First-principles data

Mo2Ru (space group Fd-3m) was studied in HSE12s, where its density of states within about 0.4 eV of the Fermi energy equals 0.565 states/eV per atom and its Γ-point frequency of the computational cell's topmost phonon branch equals 378.1 cm-1. Within r²SCAN, AlWO₄ (space group No. 14) is found to have a density of states within about 0.4 eV of the Fermi energy of 0.458 states/eV per atom. Al₆RhRu₅ (space group No. 123) was studied in LAK, where its density of states within about 0.4 eV of the Fermi energy equals 0.617 states/eV per atom. Within r2SCAN+rVV10+SOC, Pt₁₀RhIr (space group No. 139) (+1.5% isotropic strain within the (001) plane) is found to have a density of states within about 0.4 eV of the Fermi energy of 1.359 states/eV per atom. Within r2SCAN+D3(BJ)+SOC, ZnAu₄Sc (space group No. 2) is found to have a density of states within about 0.4 eV of the Fermi energy of 0.359 states/eV per atom. Within r2SCAN+rVV10, Pt₂SOTe₂ (space group No. 8) is found to have a density of states within about 0.4 eV of the Fermi energy of 0.254 states/eV per atom and a Γ-point frequency of the computational cell's topmost phonon branch of 324.9 cm-1. GaTi₃C (space group No. 221) was studied in r²SCAN, where its density of states within about 0.4 eV of the Fermi energy equals 0.626 states/eV per atom. MoAuSe4 (space group P2/m) was studied in LDA, where its density of states within about 0.4 eV of the Fermi energy equals 0.512 states/eV per atom.